Compound & Space group & Case & Functional & Result \\
\hline
ZrBeSi & P63/mmc & +0.75% biaxial strain in the (10-10) plane & CHGNet 0.3.0 (machine-learned potential) & E_strained − E_unstrained 0.765 meV atom⁻¹; mean in-plane stress σ∥ (positive = tensile) 1.193 GPa \\
Co2P & Pnma & -2.25% uniaxial strain along [001], other dimensions held & SevenNet-0 (machine-learned potential) & E_strained − E_unstrained 5.452 meV atom⁻¹; longitudinal stress in uniaxial tension (+) or compression (−) -7.573 GPa \\
trigonal FeNi₅ & P3̄m1 & -1.2% [0001] uniaxial strain & EAM (force field) & E_strained − E_unstrained 1.460 meV atom⁻¹; longitudinal stress in uniaxial tension (+) or compression (−) -3.587 GPa \\
tetragonal Sr₂CaTi₂O₇ & I4mm & ε_biax = +2.25% in the (100) plane & PET-MAD-S 1.6 (machine-learned potential) & E_strained − E_unstrained 12.00 meV atom⁻¹; mean in-plane stress σ∥ (positive = tensile) 6.476 GPa \\